Computed values

Crystal  System  Functional  Remark  Result
Si–N bond-breaking reaction between H2F3⁻ and a cluster mimicking silicon nitride (Si(NHSiH3)2F-NHSiH3) under aqueous conditions  3 additional explicit H₂O, etchant at 1 mol L⁻¹, associative reaction path  PBE0-D3(BJ)/SMD//B3LYP-D4  this method missed its lab check; the change with temperature is unreliable; ωB97M-V's Si-N barriers are far below those from measured etch rates  log10 of the reaction rate per bond in 1/s from the Eyring equation at 80 °C with 1 M etchant 3.9
the aqueous cleavage of the Si-C bond of Si(OH)2F-CH3 (a cluster model of a low-k organosilicate) by F⁻  3 further explicit waters, etchant at 1 mol/L, associative path  r2SCAN-D4/SMD//B3LYP-D4  this method missed its lab check; the change with temperature is unreliable  log10 of the reaction rate per bond in 1/s from the Eyring equation at 80 °C with 1 M etchant -11.4
the aqueous cleavage of the Ge-O bond of GeCl3-OGeH3 (a cluster model of GeO2) by HCl  3 further explicit waters, etchant at 1 mol/L, its parts already together, associative path  ωB97M-V/C-PCM//B3LYP-D4  this method missed its lab check; the change with temperature is unreliable  base-10 logarithm of the per-bond Eyring rate in s⁻¹ at 80 °C and a pre-associated etchant concentration of 1 mol L⁻¹ 4.4
aqueous oxidation of the Si-Sb bond of SiH2(OH)-SbH2 (a cluster model of antimony-doped silicon) by HO2⁻  3 more waters included explicitly, 1 mol dm⁻³ etchant, oxidation proceeds stepwise  DLPNO-CCSD(T)/CBS//B3LYP-D4 plus ωB97M-V/SMD solvation  this method missed its lab check; the change with temperature is unreliable  log10 of the reaction rate per bond in 1/s from the Eyring equation at 80 °C with 1 M etchant 7.3
aqueous Si(OH)2F-OSiH3 + F⁻ reaction (Si–O cleavage, SiO2 cluster model)  3 additional explicit H₂O, etchant at 1 mol L⁻¹, associative reaction path  r2SCAN-D4/SMD//B3LYP-D4  this method missed its lab check; the change with temperature is unreliable  log10 of the reaction rate per bond in 1/s from the Eyring equation at 80 °C with 1 M etchant 4.2
reaction of H3PO4 with Si(CH3)(OH)2–NHSiH3 (model compound for SiCN) that cleaves the Si–N linkage in aqueous solution  3 additional explicit H₂O, etchant at 1 mol L⁻¹, associative reaction path  r2SCAN-D4/SMD//B3LYP-D4  this method missed its lab check; the change with temperature is unreliable; ωB97M-V's Si-N barriers are far below those from measured etch rates  log10 of the reaction rate per bond in 1/s from the Eyring equation at 80 °C with 1 M etchant 5.3; log10 of the reaction rate per bond in 1/s from the Eyring equation at 160 °C with 1 M etchant 4.6
aqueous-phase Si–C bond cleavage by H2O in a SiF3-CH3 cluster model of low-k organosilicate glass  1 further explicit water, in pure water, associative path  PBE0-D3(BJ)/SMD//B3LYP-D4  this method missed its lab check; the change with temperature is unreliable; a lower path may exist  decadic logarithm of the Eyring–Polanyi rate per bond in s⁻¹ at 80 °C in neat water -15.0; decadic logarithm of the Eyring–Polanyi rate per bond in s⁻¹ at 160 °C in neat water -11.3
the aqueous cleavage of the Si-H bond of Si(OSiH3)3-H (a cluster model of silicon's native oxide) by OH⁻  3 further explicit waters, etchant at 1 mol/L, associative path  PBE0-D3(BJ)/SMD//B3LYP-D4  this method missed its lab check; the change with temperature is unreliable  log10 of the reaction rate per bond in 1/s from the Eyring equation at 80 °C with 1 M etchant 4.0
the aqueous cleavage of the Si-Ge bond of Si(OSiH3)(GeH3)2-GeH3 (a cluster model of SiGe under its native oxide) by HF2⁻  3 further explicit waters, etchant at 1 mol/L, associative path  PBE0-D3(BJ)/SMD//B3LYP-D4  this method missed its lab check; the change with temperature is unreliable; rough, as its top isn't a saddle; ωB97M-V's barriers for Ge and SiGe are far above those from measured etch rates  log10 of the reaction rate per bond in 1/s from the Eyring equation at 80 °C with 1 M etchant 0.5
H3O⁺-mediated Si–N hydrolysis in the SiN_x cluster model Si(NH2)2F-NHSiH3 in aqueous acid  no further explicit waters, etchant at 1 mol/L, associative path  ωB97M-V/C-PCM//B3LYP-D4  this method missed its lab check; the change with temperature is unreliable; probably overstates the barrier, as another protonated group would leave first; a lower path may exist; with so few waters the separated reactants lie too high, so the etchant seems too reactive; ωB97M-V's Si-N barriers are far below those from measured etch rates  log10 of the reaction rate per bond in 1/s from the Eyring equation at 80 °C with 1 M etchant -6.4; log10 of the reaction rate per bond in 1/s from the Eyring equation at 160 °C with 1 M etchant -2.8
B–F cleavage of [B(OH)3-F]⁻(aq) by OH⁻(aq)  3 more waters included explicitly, 1 mol dm⁻³ etchant, proceeds dissociatively  LC-ωPBE-D3(BJ)/SMD//B3LYP-D4  this method missed its lab check; the change with temperature is unreliable; continuum solvation is poor at so high a charge  log10 of the reaction rate per bond in 1/s from the Eyring equation at 80 °C with 1 M etchant 1.4
wet-etch step in which aqueous HF breaks the Al-N bond of [Al(OH)3-NH2]⁻ (model cluster for AlN at high pH)  extra explicit waters: 3, etchant: 1 M, path: new group binds to the metal first  r2SCAN-D4/SMD//B3LYP-D4  this method missed its lab check; the change with temperature is unreliable; the metal has fewer neighbors than in many solids, so may react far more easily than its film; the metal may hold too few waters; ωB97M-V's barriers on metals are below measured ones  log10 of the reaction rate per bond in 1/s from the Eyring equation at 80 °C with 1 M etchant 11.0
aqueous cleavage of the Si-O bond of Si(CH3)3-OSi(OH)3 (a cluster model of a silylated oxide or low-k film) by water (helped by F⁻)  direct mechanism with no adduct intermediate, 3 additional explicit waters, etchant concentration 1 mol/L  LC-ωPBE-D3(BJ)/SMD//B3LYP-D4  this method missed its lab check; the change with temperature is unreliable  log10 of the reaction rate per bond in 1/s from the Eyring equation at 80 °C with 1 M etchant -6.3
the aqueous cleavage of the Si-O bond of Si(OSi(OH)3)2F-OSi(OH)3 (a cluster model of SiO2) by water  3 further explicit waters, in pure water, associative path  PBE0-D3(BJ)/SMD//B3LYP-D4  this method missed its lab check; the change with temperature is unreliable  decadic logarithm of the Eyring–Polanyi rate per bond in s⁻¹ at 80 °C in neat water 2.3; decadic logarithm of the Eyring–Polanyi rate per bond in s⁻¹ at 160 °C in neat water 2.8
Si–O bond cleavage in SiF3-OGe(OH)3 (a cluster model of SiGe oxide) by aqueous HF2⁻  3 additional explicit H₂O, etchant at 1 mol L⁻¹, associative reaction path  ωB97M-V/C-PCM//B3LYP-D4  this method missed its lab check; the change with temperature is unreliable  log10 of the reaction rate per bond in 1/s from the Eyring equation at 80 °C with 1 M etchant 8.8
aqueous cleavage of the Si-H bond of Si(AsH2)(SiH3)(OH)-H (a cluster model of silicon with arsenic) by water  associative mechanism, in pure water, 3 extra water molecules treated explicitly  ωB97M-V/C-PCM//B3LYP-D4  this method missed its lab check; the change with temperature is unreliable  decadic logarithm of the Eyring–Polanyi rate per bond in s⁻¹ at 80 °C in neat water -4.4; decadic logarithm of the Eyring–Polanyi rate per bond in s⁻¹ at 160 °C in neat water -3.0
combined attack of HF and H3O⁺ on BF2–OSi(OH)3 with B–O bond rupture in water (molecular model of borosilicate glass)  1 M pre-complexed etchant, +3 explicit H2O, associative route  PBE0-D3(BJ)/SMD//B3LYP-D4  this method missed its lab check; the change with temperature is unreliable; rough, as its top isn't a saddle  base-10 logarithm of the per-bond Eyring rate in s⁻¹ at 80 °C and a pre-associated etchant concentration of 1 mol L⁻¹ 3.5
the aqueous cleavage of the Si-N bond of SiF2-NH in the ring SiF2NH(SiH2NH)2 (a cluster model of silicon nitride) by F⁻  3 further explicit waters, etchant at 1 mol/L, associative path  ωB97M-V/C-PCM//B3LYP-D4  this method missed its lab check; the change with temperature is unreliable; ωB97M-V's Si-N barriers are far below those from measured etch rates  log10 of the reaction rate per bond in 1/s from the Eyring equation at 80 °C with 1 M etchant 1.3
F⁻-promoted Si–O bond hydrolysis of the SiO2 cluster model Si(OSiH3)(OH)2-OSiH3 in water  3 additional explicit H₂O, etchant at 1 mol L⁻¹, associative reaction path  r2SCAN-D4/SMD//B3LYP-D4  this method missed its lab check; the change with temperature is unreliable  log10 of the reaction rate per bond in 1/s from the Eyring equation at 80 °C with 1 M etchant 1.6
W–O bond scission in WO2(OH)-OWO2OH, a molecular model of WO3, via acidic hydrolysis with H3O⁺ in water  hydrolysis in 1 M etchant with 3 extra explicit solvent waters  r2SCAN-D4/SMD//B3LYP-D4  this method missed its lab check; the change with temperature is unreliable; probably too high, as the hydronium must stay beside the bond; the metal has fewer neighbors than in many solids, so may react far more easily than its film; the metal may hold too few waters; ωB97M-V's barriers on metals are below measured ones; forms with a further bridge, which can be much lower, were left out  log10 of the reaction rate per bond in 1/s from the Eyring equation at 80 °C with 1 M etchant 4.3; log10 of the reaction rate per bond in 1/s from the Eyring equation at 160 °C with 1 M etchant 3.7
Si-O bond breaking by H2O, with assistance from HF, in the water-solvated Si(OH)2F-OSi(OH)3 cluster model of SiO2  3 additional explicit H₂O, etchant at 1 mol L⁻¹, associative reaction path  LC-ωPBE-D3(BJ)/SMD//B3LYP-D4  this method missed its lab check; the change with temperature is unreliable  log10 of the reaction rate per bond in 1/s from the Eyring equation at 80 °C with 1 M etchant -0.5
the aqueous cleavage of the Si-O bond of Si(OH)3-OH by HF  2 further explicit waters, etchant at 1 mol/L, associative path  r2SCAN-D4/SMD//B3LYP-D4  this method missed its lab check; the change with temperature is unreliable  log10 of the reaction rate per bond in 1/s from the Eyring equation at 80 °C with 1 M etchant 3.0
ethylenediamine-promoted aqueous Si-Si hydrolysis in SiH(SiH3)2-SiH3 (Si cluster model)  3 additional explicit H₂O, etchant at 1 mol L⁻¹, associative reaction path  ωB97M-V/C-PCM//B3LYP-D4  this method missed its lab check; the change with temperature is unreliable  log10 of the reaction rate per bond in 1/s from the Eyring equation at 80 °C with 1 M etchant -0.8
Ge–H bond scission by OH⁻(aq) in the SiGe model cluster GeH(SiH3)(OH)–H  3 additional explicit H₂O, etchant at 1 mol L⁻¹, associative reaction path  ωB97M-V/C-PCM//B3LYP-D4  this method missed its lab check; the change with temperature is unreliable; rough, as its top isn't a saddle; ωB97M-V's barriers for Ge and SiGe are far above those from measured etch rates  log10 of the reaction rate per bond in 1/s from the Eyring equation at 80 °C with 1 M etchant -2.2